DFT results

monoclinic SiTe in C2 by HSE06+D3 → theoretical electronic band gap 0.86 eV [experiment: SiTe (amorphous): optical gap 1.24 eV (mobility edge to mobility edge transition, pump-probe reflectivity)]
NiAl4 in I4/m by HSE06 → enthalpy of formation -0.17 eV per atom
SrZrO3 in Pnma, +1.2% uniaxial strain along [100] by HSE06 → theoretical electronic band gap 5.35 eV
hexagonal Cu6PtCo in P-6m2, on the lattice of CoPtNi6 by r2SCAN → single-crystal elastic constant C13 157.6 GPa, single-crystal elastic constant C33 390.4 GPa, single-crystal elastic constant C44 54.88 GPa, maximum site-projected spin moment 1.859 μ_B, Poisson's ratio (Hill) 0.376, polycrystalline longitudinal elastic wave velocity v_l 5.305 km s⁻¹
Pb6S2SeTe3 in C2/m, +1.5% biaxial strain in the (001) plane, other dimensions held by r2SCAN → ⟨d_NN⟩ 3.112 angstrom, minimum first-shell distance around Pb 3.058 angstrom, longest Pb–neighbour distance in the first coordination sphere 3.290 angstrom
tetragonal Ru5FeSi4 in P4/mmm by r2SCAN+rVV10 (remark: not the ground state) → enthalpy of formation -0.56 eV per atom
Ni7GaAs2 in I4/mmm, +1% biaxial strain in the (001) plane by r2SCAN → lattice parameter a 3.670 angstrom, unit cell dimension c 18.41 angstrom, crystal density 8.448 g/cc, ⟨d_NN⟩ 2.365 angstrom, minimum first-shell distance around Ga 2.498 angstrom, longest Ga–neighbour distance in the first coordination sphere 2.595 angstrom
triclinic C18H14O2S2 in P-1, at 4 GPa by HSE06+D3(BJ) → theoretical electronic band gap 1.16 eV
tetragonal NiCaO2 in P4/mmm, at 8 GPa by HSE06 (remark: doubtful) → theoretical minimum vertical band gap 2.546 eV, maximum site-projected spin moment 0.000 μ_B
cubic Tl3Pu in Pm-3m, +1.5% biaxial strain in the (111) plane by r2SCAN → volume 27.6 Å³/atom
monoclinic C10F8 in P21/c by HSE06+D3(BJ) → theoretical electronic band gap 4.07 eV
monoclinic Sn4AuP2 in C2/m by PBEsol → volume 24.2 Å³/atom